With transition-state theory on rev-vdW-DF2//r2SCAN+rVV10, we obtain for the reaction GeH4(g) → GeH3* + H* (dissociative adsorption) at facing atoms of two dimer rows (bare Si and bare Si) on clean Si(001)-2×1 (2.36 nm² cell) (remark: r2SCAN+rVV10 missed its lab check on barriers; a state with two lone dangling bonds may have a lower, spin-polarized form) a log10 of the reaction rate per free site in s⁻¹ from the gas at 1 Torr and 600 °C of 4.3, a log10 of the reaction rate per free site in s⁻¹ from the gas at 1 Torr and 800 °C of 4.0 and a log10 of the reaction rate per free site in s⁻¹ from the gas at 1 Torr and 1000 °C of 3.9.